Within r2SCAN on r2SCAN+rVV10 geometries, a free-standing (110) film of 4 cation layers cut from rutile (P42/mnm) TiO2 (2×1 cell, with 5 H2O taken up on each face per 38 Å² cell) (remark: not checked against measurements; these methods wrongly put other TiO2 phases below rutile) is found to have a ΔE vs. bulk rutile (P42/mnm) + free H2O at 0 K of -270.4 meV per cation.